{"compound": "2H-tungsten diselenide", "system": "Bi incorporated on the W sublattice (Bi_{W})", "method": "r2SCAN+rVV10 with HSE06 band edges", "remark": "a lower state may be missing; this method missed its lab check on levels", "zero phonon line (electron capture at charge 0) [eV]": 0.96, "relaxation energy (electron capture at charge 0) [eV]": 0.03, "emission width at 300 K (electron capture at charge 0) [eV]": 0.09}
{"compound": "α-Ga2O3", "space_group": "R-3c", "system": "W on Ga's site", "method": "r2SCAN with HSE06 band edges", "zero phonon line (hole capture at charge +2) [eV]": 2.86, "relaxation energy (hole capture at charge +2) [eV]": 1.09, "mean phonon energy (hole capture at charge +2) [meV]": 78, "lower bound on the Huang Rhys factor (hole capture at charge +2)": 14.0, "classical barrier to nonradiative capture (hole capture at charge +2) [eV]": 0.72, "emission width at 300 K (hole capture at charge +2) [eV]": 0.72}
{"compound": "hexagonal boron nitride", "system": "Ge incorporated on the B sublattice (Ge_{B})", "method": "DD-RSH-CAM", "remark": "this method missed its lab check on levels", "zero phonon line (hole capture at charge 0) [eV]": 3.70, "relaxation energy (hole capture at charge 0) [eV]": 1.74, "mean phonon energy (hole capture at charge 0) [meV]": 62, "lower bound on the Huang Rhys factor (hole capture at charge 0)": 27.8, "classical barrier to nonradiative capture (hole capture at charge 0) [eV]": 0.56, "emission peak if radiative (hole capture at charge 0) [eV]": 1.96}
{"compound": "4H-silicon carbide", "system": "Re incorporated on the Si sublattice (Re_{Si}), on the 2b site with 4 C neighbours at a mean 1.89 Å", "method": "HSE06", "zero phonon line (hole capture at charge 0) [eV]": 1.93, "relaxation energy (hole capture at charge 0) [eV]": 0.26, "mean phonon energy (hole capture at charge 0) [meV]": 86, "lower bound on the Huang Rhys factor (hole capture at charge 0)": 3.1, "classical barrier to nonradiative capture (hole capture at charge 0) [eV]": 2.64, "emission peak if radiative (hole capture at charge 0) [eV]": 1.67}
{"compound": "zinc-blende GaP", "space_group": "F-43m", "system": "B on P's site", "method": "HSE06", "remark": "may be too deep", "zero phonon line (electron capture at charge -1) [eV]": 1.61, "relaxation energy (electron capture at charge -1) [eV]": 0.26, "mean phonon energy (electron capture at charge -1) [meV]": 44, "lower bound on the Huang Rhys factor (electron capture at charge -1)": 5.8, "classical barrier to nonradiative capture (electron capture at charge -1) [eV]": 1.78, "emission peak if radiative (electron capture at charge -1) [eV]": 1.35}
{"compound": "zincblende GeSi", "system": "Mn incorporated on the Ge sublattice (Mn_{Ge})", "method": "HSE06", "remark": "this method missed its lab check on levels", "zero phonon line (electron capture at charge 0) [eV]": 0.64}
{"compound": "2H-tungsten disulphide", "space_group": "P63/mmc", "system": "Sr incorporated on the W sublattice (Sr_{W})", "method": "DD-RSH-CAM", "remark": "not converged with the cell's size; a lower state may be missing", "zero phonon line (hole capture at charge -2) [eV]": 0.86, "relaxation energy (hole capture at charge -2) [eV]": 0.06, "emission peak if radiative (hole capture at charge -2) [eV]": 0.79, "emission width at 300 K (hole capture at charge -2) [eV]": 0.14}
{"compound": "beta-silicon nitride", "system": "Ti interstitial defect (Ti_{i})", "method": "r2SCAN with HSE06 band edges", "remark": "a lower state may be missing", "zero phonon line (electron capture at charge +2) [eV]": 3.08, "relaxation energy (electron capture at charge +2) [eV]": 0.46, "mean phonon energy (electron capture at charge +2) [meV]": 91, "lower bound on the Huang Rhys factor (electron capture at charge +2)": 5.1, "classical barrier to nonradiative capture (electron capture at charge +2) [eV]": 3.71, "emission width at 300 K (electron capture at charge +2) [eV]": 0.50}
{"compound": "cubic aluminium phosphide", "system": "Y incorporated on the Al sublattice (Y_{Al})", "method": "DD-RSH-CAM", "remark": "not converged with the cell's size; a charge may not be stable", "zero phonon line (electron capture at charge +1) [eV]": 2.24, "relaxation energy (electron capture at charge +1) [eV]": 0.44, "mean phonon energy (electron capture at charge +1) [meV]": 30, "lower bound on the Huang Rhys factor (electron capture at charge +1)": 14.7, "classical barrier to nonradiative capture (electron capture at charge +1) [eV]": 1.81, "emission peak if radiative (electron capture at charge +1) [eV]": 1.79}
{"compound": "HfZrO4", "space_group": "Cmmm", "system": "B on Zr's site", "method": "DD-RSH-CAM", "remark": "this method missed its lab check on levels", "zero phonon line (electron capture at charge 0) [eV]": 4.56, "relaxation energy (electron capture at charge 0) [eV]": 1.86, "mean phonon energy (electron capture at charge 0) [meV]": 57, "lower bound on the Huang Rhys factor (electron capture at charge 0)": 32.8, "classical barrier to nonradiative capture (electron capture at charge 0) [eV]": 0.98, "emission peak if radiative (electron capture at charge 0) [eV]": 2.70}
{"compound": "monoclinic arsenic selenide", "system": "Si incorporated on the As sublattice (Si_{As}), on the 4e site with 3 Se neighbours at a mean 2.42 Å", "method": "r2SCAN+rVV10 with HSE06 band edges", "remark": "a charge may not be stable; this method missed its lab check on levels", "zero phonon line (hole capture at charge -1) [eV]": 1.20, "relaxation energy (hole capture at charge -1) [eV]": 0.47, "mean phonon energy (hole capture at charge -1) [meV]": 25, "lower bound on the Huang Rhys factor (hole capture at charge -1)": 18.9, "classical barrier to nonradiative capture (hole capture at charge -1) [eV]": 0.28, "emission width at 300 K (hole capture at charge -1) [eV]": 0.38}
{"compound": "cuprite (copper(I) oxide)", "system": "Ni incorporated on the Cu sublattice (Ni_{Cu})", "method": "r2SCAN with HSE06 band edges", "remark": "this method missed its lab check on levels", "zero phonon line (hole capture at charge -1) [eV]": 1.68, "relaxation energy (hole capture at charge -1) [eV]": 0.07, "emission width at 300 K (hole capture at charge -1) [eV]": 0.14}